{"formula": "wolframite nickel tungstate", "case": "-1.5% biaxial strain in the (001) plane", "xc": "PET-OMat-S (machine-learned potential)", "ΔE vs. the undeformed cell [meV atom⁻¹]": 4.319, "average of the two in-plane principal stresses (tension taken as positive) [GPa]": -4.219}
{"formula": "Al₂CuNi", "sg": "P4/mmm, No. 123", "case": "+3.6% biaxial strain in the (001) plane", "xc": "MACE-MPA-0 (machine-learned potential)", "mean atomic volume [Å³/atom]": 13}
{"formula": "NbPb₂ScO₆", "sg": "Pmm2, No. 25", "case": "-2% biaxial strain in the (010) plane", "xc": "DFT-PBEsol", "remark": "doubtful", "effective mass of electrons [m0]": 0.78}
{"formula": "TaRuBa₂O₆", "sg": "P4/mmm, No. 123", "case": "+3% biaxial strain in the (001) plane", "xc": "DFT-HSE06", "largest on-site spin moment [Bohr magnetons]": 0.788}